Crystal & Symmetry & Case & Method & Remark & Result \\
\hline
TiGe & Pnma, #62 & - & PBEsol & - & DOS near E_F (about ±0.2 eV) 0.301 states/eV per atom \\
HfV5Sn2 & P-4m2 & - & optB88-vdW & - & DOS near E_F (about ±0.2 eV) 1.329 states/eV per atom \\
AlPtCu4 & F-43m, #216 & - & TPSS & - & DOS near E_F (about ±0.2 eV) 0.367 states/eV per atom \\
ZrNbAs2 & P63mc, #186 & - & PBEsol+SOC & - & DOS near E_F (about ±0.2 eV) 0.542 states/eV per atom \\
Sn2GePb2 & R-3m, #166 & - & HSE06 & - & DOS near E_F (about ±0.2 eV) 0.161 states/eV per atom \\
Zn5SnSi & P4/mmm, #123 & - & r2SCAN & - & DOS near E_F (about ±0.2 eV) 0.289 states/eV per atom \\
Ti3VCN & Imm2, #44 & - & SOGGA & - & DOS near E_F (about ±0.2 eV) 0.502 states/eV per atom \\
VMnIrNi & Pmmm, #47 & - & optB88-vdW & doubtful & DOS near E_F (about ±0.2 eV) 0.955 states/eV per atom; ⟨v_F⟩ 2.948 10⁵ m/s; spin polarisation in the vicinity of the Fermi level -0.22 %; maximum site-projected spin moment 2.383 Bohr magnetons \\
CoCuIn3 & P3m1 & - & v2-sregTM & - & DOS near E_F (about ±0.2 eV) 0.391 states/eV per atom \\
W2Ta & Cmcm, #63 & at the lattice parameters of W2Mo & optB86b-vdW & - & DOS near E_F (about ±0.2 eV) 0.385 states/eV per atom \\
Ca2Au & Cmce, #64 & uniaxially strained by -1% along [100] & HISS & - & DOS near E_F (about ±0.2 eV) 0.599 states/eV per atom \\
Ti5Al & Cmmm & - & r2SCAN & - & DOS near E_F (about ±0.2 eV) 1.183 states/eV per atom; polarization-averaged intraband plasma energy 2.917 eV; ρ × λ (directional average) 12.84 10⁻¹⁶ Ω m² \\